DFT results

Calculations on a top Al atom (originally bonded to 2 O and 2 F) carrying 3 CH3 (the surface has 3 F fewer) on a-Al₂O₃ surface, F surface density 7.2 nm⁻² (1.11 nm² supercell) with r2SCAN+rVV10 (remark: a state may be metastable; one patch of a glass that a learned potential made; the surface is metastable, as it has a lower form) yield a Bader charge q of the aluminum atom of 2.43 e, a sum of the Bader charges of the ligands of -2.32 e, an outward shift of the Al atom of 0.83 Å, a shortest Al–surface bond length of 1.86 Å and a residual coordination number of the Al atom to the surface of 1.